Simulation summary

tetragonal C4Ti4V [I4/m] by r²SCAN => maximum local moment m_max 0.73 μ_B, net magnetization 0.00 T, magnitude of the spin polarization at the Fermi level 0.00 %, energy gain of the FM state over the most stable alternative spin configuration -13 meV per magnetic atom
Tl2CuAuO2 [F222], (001) surface by r²SCAN+U => γ_surf 0.23 J m-2
tetragonal La2O2Zn [I4/mmm] by r²SCAN => volume per atom 21.9 Å3/atom
monoclinic Na3O4Pa [P2/c] by r²SCAN+rVV10 => volume per atom 13.7 Å3/atom
rhombohedral In4Mg2S5Se3 [R3m] by r²SCAN+rVV10 => volume per atom 23.5 Å3/atom
orthorhombic AsS6Sb3 [Pmc21] by r²SCAN+rVV10 => volume per atom 24.0 Å3/atom
Ba2Nb2O5 [P4/mmm] by r²SCAN, for the best-conducting or the mean polarisation => Epl of the lowest plasmon mode (best-conducting or average polarization) 2.53 eV
tetragonal Ca3Cu4O8Y [I4/mmm] by r²SCAN => polarization contrast in reflectance at 633 nm 40 points, avg. imaginary dielectric constant from band-to-band transitions (800–2500 nm) 11.8, average 700–1350 nm optical absorption per particle volume for a small spherical nanoparticle in water 14.5 μm² per μm³, average 400–700 nm optical absorption per particle volume for a small spherical nanoparticle in water 21.5 μm² per μm³